{"formula": "bare MgO(100)", "case": "surface Mg atom (bonded to 5 O; 2.2 Å below the adsorbate-free surface's top heavy atom) beside the adsorbed product of the step SiMe3(NMe2) → SiMe3* + NMe2*, coverage 0.71 per nm²", "xc": "HSE06 ΔSCF on r2SCAN+rVV10 geometries", "remark": "its lab check passed, but had no case like this; its calibration, in a metal, may not carry over; the product may have lower forms", "Mg 2p3/2 binding energy (referenced to the vacuum level of the adsorbate-free surface, calibrated to one measured line) [eV]": 53.60}